Computed values

Formula; Symmetry; Case; Theory; Remark; γ_surf [J m⁻²]
vanadium antimonate (010) surface; C2/c; -; r2SCAN+rVV10; perhaps lowered by a distortion; 0.3
HfW4C5; P63/mmc; (10-12) surface; DFT-r2SCAN; -; 3.3